Calculated properties

1. SrMgSbI(01-12) surface (P3m1): r²SCAN surface energy per unit area 0.3 J/m2
2. Rh<sub>2</sub>InGa(001) surface (P4/mmm): r²SCAN surface energy per unit area 1.5 J/m2
3. IrOs2O6 (P42/mnm), (103) surface: r²SCAN surface energy per unit area 1.7 J/m2
4. ZrMnNi<sub>4</sub>(110) surface (F-43m): r²SCAN surface energy per unit area 2.3 J/m2